Formula  Symmetry  Case  Theory  Remark  Largest long-lived d-shell local moment in the paramagnetic state [μB]  max. d-shell μ$_{inst}$ [μB]
CaNi2O5  Cmcm  Cu substituting for Ni, 25% Cu  PBEsol+DMFT  not the ground state  1.150  1.543
MnPd2In  Fm-3m  -  PBEsol+DMFT  -  4.024  4.101